Compound	Symmetry	System	Functional	Remark	Result
GaN in the flat-layer P6_3/mmc-type hexagonal structure (planarity imposed), with Ca on 16.7% and Hf on 16.7% of cation sites	-	film constrained in plane to the (0001) net of the wurtzite phase, equibiaxial strain 0%, alloy modeled by one Ga₃₂Ca₈Hf₈N₄₈ SQS	r2SCAN+rVV10	-	Ga effective coordination number 3.2; mean bond length of gallium atoms 1.890 Å; Ca effective coordination number 4.2; mean bond length of calcium atoms 2.249 Å; Hf effective coordination number 4.2; mean bond length of hafnium atoms 2.067 Å
cubic indium(III) arsenide	F4̄3m	Br substituting for As, charge state +2, free-carrier scattering neglected, defect concentration 1 × 10²⁰ cm⁻³	PBEsol (partly with r2SCAN force constants) + T-matrix and Boltzmann transport	the same calculation in r2SCAN missed its lab check on dopants that give free carriers; the host's gap nearly or wholly closes in this functional	average phonon-defect relaxation rate 1/τ at 0.5 THz, mass mismatch only 0.00015 ns⁻¹; average phonon-defect relaxation rate 1/τ at 1 THz, mass mismatch only 0.0045 ns⁻¹; average phonon-defect relaxation rate 1/τ at 1.5 THz, mass mismatch only 0.066 ns⁻¹; average phonon-defect relaxation rate 1/τ at 2 THz, mass mismatch only 0.039 ns⁻¹
bixbyite indium sesquioxide	Ia3̄	interstitial H atom adjacent to Zn substituting for In, In site, CN = 6 (O), d_avg = 2.19 Å, M = 1 μB (q = +1), 0 μB (q = 0), metastable at q = 0	HISS	the host also self-traps holes; such values missed their lab check	vertical photoionisation energy for hole release from charge state +1 2.38 eV
PdSi	Pnma	free-standing 1.36 nm diameter [010] nanowire, 34 atoms per repeat, as Pd17Si17	r2SCAN	-	average bond length change upon relaxation from the ideal cut -1.1 %; maximum internuclear distance across the wire 12.8 Å
H₂O₂ adsorbed on the (110) face of molybdenum with an existing adlayer of 2.3 EtCp/nm²	-	in-plane cell area 1.75 nm²	optB88-vdW//rev-vdW-DF2	the same calculation in rev-vdW-DF2 missed its lab check on clean surfaces; an adsorbed state may be short-lived	surface binding energy of the adsorbate, E_b (negative if bound) -0.58 eV
quartz (silicon dioxide)	P3₂21	interstitial Cu atom adjacent to C substituting for O, N↑ − N↓ equivalent to 0 μB at q = +3 and 1 μB at q = +2, higher-lying local minimum at q = +2	r2SCAN	the same atoms are lower as another defect; a lower electronic state was found; the pair isn't bound at some charges; an unsure charge correction; one vibration describes it poorly; such values missed their lab check	S_HR in charge state +3, from the geometry of charge state +2 64; effective phonon energy at charge +3, +3/+2 configuration coordinate 15 meV; S_HR in charge state +2, from the geometry of charge state +3 60; effective phonon energy at charge +2, +3/+2 configuration coordinate 19 meV; FWHM at 0 K of the luminescence from electron capture by a centre of charge +3 0.55 eV
β-Si3N4(0001) with 6.0 NH2 and 6.0 NH per nm²	-	band of the bend of NH bonded to two Si (3 modes per cell) at the reacting site before the step N-H* + HfCl4 → N-HfCl3* + HCl, 1.5 nm² cell	PBEsol	not checked against measurements; rough, from few k-points	IR band intensity per simulation cell (sum over both field directions parallel to the surface) 630 km/mol
monoclinic hafnium dioxide	P2₁/c	Si substituting for Hf adjacent to F substituting for O, charge 0, spin 1/2, on the O site with 3 Hf at a mean 2.08 Å, about C1 symmetry, nucleus: Hf with 7 O at 2.03 to 2.24 Å, 3.48 Å from the atom with the most spin	HSE06	-	net spin within the atom's Voronoi cell 0.006 electrons; N_d↑ − N_d↓ in the atom's PAW sphere 0.005 electrons
nickel monosilicide	Pnma	Be substituting for Ni, element-rich limits at μ_i = μ_i(pure element) or where a vacancy formation energy reaches zero, other compounds neglected	RPBE on r2SCAN geometries	not checked against measurements	solution energy of Be under Ni-rich conditions, relative to bulk Be 1.84 eV; solution energy of Be under Si-rich conditions, relative to bulk Be 0.92 eV
Re single atom + V_S(top) + V_S(bottom), nearest pair, in free-standing 1T-PtS₂ monolayer	-	adatom binding site, substrate supercell of 46 atoms	r2SCAN+rVV10	-	E_HOMO − E_vac (atom side) -5.82 eV; LUMO energy relative to the vacuum level on the atom's side -4.86 eV
zinc-blende indium(III) phosphide	-	Re substituting for In, M_tot = 1 μ_B at q = +1, M_tot = 0 μ_B at q = 0	HISS	such barriers missed their lab check, and real ones can be far lower	ΔE_b for electron capture, q = +1 (classical, from potential energy curves along the configuration coordinate) 1.72 eV; E_b (Marcus), electron capture, q = +1 1.93 eV; E_b,p (classical, CC diagram, q = 0 before capture) 0.88 eV; Marcus barrier for hole capture in charge state 0 0.77 eV
amorphous AlOF (a-AlOF)	-	ligand transfer F* + In(CH3)3 → CH3* + InF(CH3)2, which hands CH3 to a top Al atom (originally bonded to 4 F and 2 O), surface area of 1.39 nm² per cell	rev-vdW-DF2//r2SCAN+rVV10	r2SCAN+rVV10 missed its lab check on barriers; a lower path may exist; no saddle was found; one site of one small amorphous model; the barrier may be largely the molecule's release from another site; the starting site has a lower form	activation energy E_a, referenced to the adsorbed state 2.27 eV
oxygen vacancy with an added fluorine atom near the interface of orthorhombic Hf₀.₅Zr₀.₅O₂(100) deposited on amorphous SiO₂	-	1.9 Å into the a-SiO₂ from interface 1	HSE06	one site in one model; shallow levels aren't counted	equilibrium defect charge state for E_F at the orthorhombic Hf₀.₅Zr₀.₅O₂ VBM 1 e; lowest-formation-energy charge state at the CBM of orthorhombic Hf₀.₅Zr₀.₅O₂ -1 e
GaSb	F-43m	O on Sb's site at the antiphase boundary on (110), charge +1, relative to its site in the bulk	PBEsol on rescaled r2SCAN geometries (VASP)	not checked against measurements; the charge may not stay on the guest; may be too low, as whole planes slid	segregation energy at a site with 3 gallium and 1 antimony neighbours, 1.2 Å from the fault centre -0.034 eV; relative energy of the site adjacent to 4 gallium atoms at a distance of 3.2 Å from the middle of the fault -0.064 eV
fluorine-covered rutile GeO₂(110) carrying 5.6 terminally bound and 5.6 bridge-bonded F per nm², onto which 7.5 HF per nm² have been adsorbed	-	surface area of 1.07 nm² per cell	RPBE//r2SCAN+rVV10	a rebuilt layer, which a real surface needn't reach; sensitive to the slab's thickness	shift of the vacuum level from the unmodified surface, relative to the potential deep in the slab -0.52 eV
a Si dangling bond (backed by three Si) near the interface of Al2O3 on Si(001)	-	0.9 Å into the Si from interface 1, the upper (001) face of Si against Al2O3, total charge 0, reaction: Si-H + NH3 → Si-NH2 + H2	r2SCAN+rVV10	one path at one site in one model; an end point may not be fully relaxed; the path dips below its start; not checked against measurements	E_FS − E_IS -0.58 eV
the gas-phase oxidative addition Rh(C2H4)Cp + GeH4 → RhH(C2H4)(GeH3)Cp	-	-	ωB97M-V//ωB97X-D3(BJ)	this method missed its lab check on transition metals' reaction enthalpies	enthalpy of reaction at 298 K -161.3 kJ mol⁻¹; Gibbs free energy of reaction at 100 °C and 1 bar -106.2 kJ mol⁻¹; Gibbs free energy of reaction at 200 °C and 1 bar -91.2 kJ mol⁻¹; Gibbs free energy of reaction at 300 °C and 1 bar -76.3 kJ mol⁻¹; Gibbs free energy of reaction at 400 °C and 1 bar -61.5 kJ mol⁻¹
a-In-Zn-O (cation ratio In:Zn = 5:1)	-	In atom (neighbours O at 2.13, 2.15, 2.16, 2.18, 2.25 and 2.26 Å; nearest metal In at 3.20 Å; 2.8 Å from the defect) at interstitial H (charge +1; as a hydroxyl; nearest metals In at 2.6 Å, In at 2.7 Å, In at 2.8 Å, In at 2.9 Å and In at 3.0 Å)	r2SCAN ΔSCF	not checked against measurements; a learned potential made the glass; without the cell's charged background, about 0.2 eV higher per unit of positive charge	E_B(In 3d) − ⟨E_B(In 3d, defect-free film)⟩ 0.03 eV
the reactant complex of the gas-phase reaction MoCp2 + Si(OH)(NH2)3 → MoH(OSi(NH2)3)Cp2	-	triplet; second reactant: a molecular model of a silanol on nitride; surface modeled: silicon nitride	PW6B95-D3(BJ)//ωB97X-D3(BJ)	not checked against measurements	enthalpy change from the free reactants at 298 K -29.2 kJ mol⁻¹
bare Ta(110)	-	C atom (in C5O5W; bonded to O and W; one of 2 alike) of reacted W(CO)6 (split into C5O5W (on Ta) and CO (on Ta)), coverage 0.81 per nm²	r2SCAN+rVV10	other products may be lower	d(C–O) 1.15 Å; d(C–W) 2.00 Å; z coordinate relative to the highest non-hydrogen atom of the slab without adsorbate 3.6 Å
interstitial Rh in Si-rich a-SiN:H (13 at.% H)	-	q = 0, ensemble mean over amorphous models, lowest-energy site in each	PBEsol on r2SCAN geometries	not checked against measurements; the glass is a bond-switching model	solution energy relative to bulk Rh 0.73 eV; solution energy relative to a free Rh atom -5.94 eV
initially clean Ru(0001) after adsorption of 5.3 I atoms per nm²	-	surface area of 0.76 nm² per cell	r2SCAN+rVV10	this method missed its lab check on level shifts	φ 4.17 eV; change in surface work function compared with the surface before modification -0.91 eV
the gas-phase ligand exchange Ir(EtCp)(CO)2 + AlCl3 → IrCl(CO)2 + Al(EtCp)Cl2	-	-	ωB97M-V//ωB97X-D3(BJ)	-	quantum tunnelling correction factor at 100 °C from the Eckart model for the highest transition state 1; quantum tunnelling correction factor at 200 °C from the Eckart model for the highest transition state 1; quantum tunnelling correction factor at 300 °C from the Eckart model for the highest transition state 1; quantum tunnelling correction factor at 400 °C from the Eckart model for the highest transition state 1
clean Si(001)-2×1, with its top two layers of Ge	-	gain peak (mostly the Ge-H stretch of GeH bonded to three Ge) in the infrared difference spectrum (after less before, reacting groups only, field normal to the surface, 20 cm-1 line width) of the step AsH3(g) → AsH2* + H* (at the two atoms of one dimer (bare Ge and bare Ge)), in-plane cell area of 2.4 nm²	r2SCAN+rVV10	the product may have lower forms	harmonic frequency ω 2071 cm⁻¹
single TiOBr₂ sheet adopting the NbOI₂ crystal structure	-	polar initial guess, then relaxed	r2SCAN	not checked against measurements	VBM relative to the vacuum level above -7.072 eV; conduction band edge E_c relative to the vacuum level on the upper side -5.390 eV
interstitial silicon near the interface of SiO₂ on Si₃N₄	-	6.6 Å into a-Si₃N₄ from interface 2, q = +4: 4 N neighbours, q = -2: 1 H + 2 N + 1 Si neighbours	HSE06	one site in one model; its rebonding leaves an atom further out short of a bond; the defect moves or rebonds away from this site; this method missed its lab check	a_iso (29Si, atom with the most spin, q = +1) -944.7 MHz
Al/V co-doped orthorhombic Pbcn HfO₂ with 6.25% Al and 6.25% V on the cation sites	-	stress-free, Hf₂₈Al₂V₂O₆₄ SQS supercell, one configuration	PBEsol	not checked against measurements	energy referenced to the polar Pca21 structure 5.6 meV per formula unit
reaction SiH4* + Cl* → SiH3* + HCl* on Ru/Si-terminated CsCl-type RuSi(110) precovered with 7.2 Cl per nm²	-	in-plane cell area 0.97 nm²	r2SCAN+rVV10//rev-vdW-DF2	the same calculation in rev-vdW-DF2 missed its lab check on clean surfaces' barriers; the surface itself rearranges; the layer rearranges into a higher form than its reference, and a lower one may exist	E_a relative to separately adsorbed reactants 0.83 eV
orthorhombic Hf₀.₅Zr₀.₅O₂ (space group Pbca, antipolar)	-	coherent with the (101) plane of the polar phase at +2% biaxial strain, in its own most stable orientation, one SQS supercell (Hf₁₆Zr₁₆O₆₄)	LDA	not checked against measurements	shortest edge length of the pseudo-cubic unit cell 4.997 Å; intermediate pseudocubic lattice parameter 5.097 Å; longest pseudocubic lattice parameter 5.222 Å
bare Ge(100), with buckled dimers (p(2×2))	-	one impact of a neutral 50 eV Ar atom, incident along the normal, aimed at a point 0.1 Å from the middle of the widest gap between the top atoms, on a line that passes 1.88 Å from Ge 1.6 Å below the top and 0.26 Å from Ge 3.0 Å below the top, slab at 0 K	r2SCAN molecular dynamics	one trajectory, not a mean	Ar projectile depth at deepest penetration (from the topmost host atom, positive downward) 1.83 Å; minimum over time of the distance from the projectile to the nearest Ge atom 1.34 Å; largest recoil energy imparted to any one germanium atom of the target 34.71 eV
the reaction cyclo[CCCHCHCHCH]* + O* → cyclo[CCCCHCHCH]* + OH* on Rh(100)	-	-	r2SCAN+rVV10//rev-vdW-DF2	the same calculation in rev-vdW-DF2 missed its lab check	E_a relative to separately adsorbed reactants 1.30 eV
amorphous In-Ga-Zn oxide (In:Ga:Zn = 3:1:1)	-	O atom (bonded to 4 In; 3.25 Å from the defect) at an O vacancy with one H 2.2 Å away (charge -1; as H on metal; the missing O was bonded to 2 In and 1 Zn; the metals nearest to the vacant site are In at 1.6 Å, Zn at 1.7 Å, In at 2.4 Å, Ga at 3.3 Å and In at 3.5 Å)	HSE06 on r2SCAN geometries	such values missed their lab check; a learned potential made the glass; it may ionize in a larger cell; metals trap two of the electrons, and in HSE06 such forms are almost never as stable as charge +1	¹⁷O quadrupole coupling C_Q (eQV_zz/h) 2.26 MHz